Computed values

Compound & Space group & System & Method & Remark & Highest zone-center phonon frequency [cm⁻¹] \\
\hline
Cd3Be3S5Te & #156 & - & r2SCAN meta-GGA & without LO-TO splitting & 641 \\
WPd2Ag & #123 & - & r2SCAN meta-GGA & without LO-TO splitting & 209 \\
Cd2SnS2Se & #156 & - & DFT-LDA & without LO-TO splitting & 240 \\
CdMgS2 & Pmn21 & - & r2SCAN+D3(BJ)-ATM & without LO-TO splitting & 358 \\
NaRuF6 & #149 & - & HSE06 hybrid DFT & without LO-TO splitting & 676 \\
InGa3P2As2 & Amm2 & - & r2SCAN meta-GGA & without LO-TO splitting & 347 \\
LuCdPO & R-3m & - & r2SCAN+D3(BJ)-ATM & without LO-TO splitting & 501 \\
La6MoO12 & #148 & at 8 GPa & DFT (PBEsol) & without LO-TO splitting & 747 \\